## zinc-blende silicon carbide, point defect Fe_Si, 3C polytype, charge 0, spin 2, about C3v symmetry, nucleus: Si with 4 C at 1.88 to 1.89 Å, 3.07 Å from the atom with the most spin, mean of 3 alike
DD-PBE0 on HSE06 geometries results
remark: may be spin-contaminated; the isotropic part lacks core polarization
Si-29 contact hyperfine constant: -3.82 MHz
axial spin-dipolar term b of the ²⁹Si A-tensor (A∥ = a_iso + 2b): -0.52 MHz

## silicon, Ga_Si–Pt_Si complex, charge 0, spin 1/2, about Cs symmetry, nucleus: Si with 4 Si at 2.35 to 2.36 Å, 5.99 Å from the atom with the most spin, mean of 2 alike
DD-PBE0 on HSE06 geometries results
remark: the isotropic part lacks core polarization
Si-29 contact hyperfine constant: -13.6 MHz
axial spin-dipolar term b of the ²⁹Si A-tensor (A∥ = a_iso + 2b): -2.41 MHz